Simulation summary

formula, symmetry, theory, result
Co3Cr3Te2O16, Cm, r2SCAN+U shifted to the HSE06 gap, refractive index at 589 nm (along b) 1.28; refractive index at 589 nm (along c) 2.23; refractive index at 589 nm (along a) 3.18
ZnGaF6, R-3, r2SCAN shifted to the HSE06 gap, refractive index at 589 nm 1.71